First-principles data

Within PET-OMat-S (machine-learned potential), Ti2CrWC4 (#166) is found to have a heat of formation of -0.41 eV per atom.

Within r2SCAN, B4N2AsP (P1) (remark: doubtful: it includes the strain energy of another functional's geometry) is found to have a heat of formation of -0.27 eV per atom.